First-principles data

[DFT-r2SCAN] (11-20) Hf2CSe surface (R3m), 6.8 Å film: density of states within about 0.2 eV of the Fermi energy = 0.405 states/eV per atom